DFT results

compound  space group  system  method  index of refraction n at a wavelength of 589 nm accounting for electron-hole attraction
MnMg3O4  Cmmm  -  HSE06+BSE  1.821
ZrSrO3  Cmcm  at 5 GPa  HSE06+BSE  2.165
AlNaS2  I-42d  -  HSE06+BSE  2.203
HfGeN2O  Cc  -  G0W0+BSE  2.164
CsLi3Ta4O12  Im-3  -  HSE06+BSE  2.530
La2MgO4  Cmce  on the lattice of MgIn2O4  HSE06+BSE  2.107
ZrLiNO  Pmmn  -  HSE06+BSE  2.621
In3YB4O12  R32  at 16 GPa  G0W0+BSE  1.835
TiHfCd2O6  R3  +3% uniaxial strain along [0001]  HSE06+BSE  2.308
CdAlBSnO6  R3  -  HSE06+BSE  1.954
CdCa2O3  C2/c  -  HSE06+BSE  2.127
ZnMgS2  P3m1  -  G0W0+BSE  2.273